Simulation summary

Formula; Space group; Functional; Remark; Mixing energy relative to Si and Ge in the C2/m structure [meV/atom]
Si5Ge3; Cm; PW91; doubtful: it includes the strain energy of another functional's geometry; 14.94